BeCo2O4 (Fd-3m, no. 227) (temperature: 300, mass of: Be, mass: 30.0) was studied in Boltzmann equation in r2SCAN+U, with Be's mass set to 30, where its mean lattice thermal conductivity at 300 K by the Boltzmann equation in r2SCAN+U, with one element's mass changed equals 69.04 W/(m K), its lattice thermal conductivity in its best direction at 300 K by the Boltzmann equation in r2SCAN+U, with one element's mass changed equals 69.04 W/(m K), its lattice thermal conductivity in its worst direction at 300 K by the Boltzmann equation in r2SCAN+U, with one element's mass changed equals 69.04 W/(m K), its ratio of the best direction's lattice thermal conductivity to the worst's at 300 K by the Boltzmann equation in r2SCAN+U, with one element's mass changed equals 1.00, its mean lattice thermal conductivity with one isotope of each element at 300 K by the Boltzmann equation in r2SCAN+U, with one element's mass changed equals 69.09 W/(m K) and its mean width of the phonons, as a share of their frequency, at 300 K by the Boltzmann equation in r2SCAN+U, with one element's mass changed equals 0.75 %.
LiInSi (F-43m) (temperature: 300, mass of: Li, mass: 1.0) was studied in Boltzmann equation in r2SCAN+rVV10, with Li's mass set to 1, where its mean width of the phonons, as a share of their frequency, at 300 K by the Boltzmann equation in r2SCAN, with one element's mass changed equals 11.61 %.